First-principles data

We ran SCAN on tetragonal VGeSb (I4mm) and found that its calculated band gap is 0.0 eV.
We ran PET-OMat-S (machine-learned potential) on tetragonal AgMn2AlO4 (I-42m) (remark: not the ground state) and found that its shear modulus (Hill average) is 29.66 GPa, its Young's modulus (Hill average) is 81.54 GPa, its elastic constant C11 is 146.6 GPa, its elastic constant C12 is 103.9 GPa, its elastic constant C13 is 95.64 GPa and its elastic constant C33 is 112.6 GPa.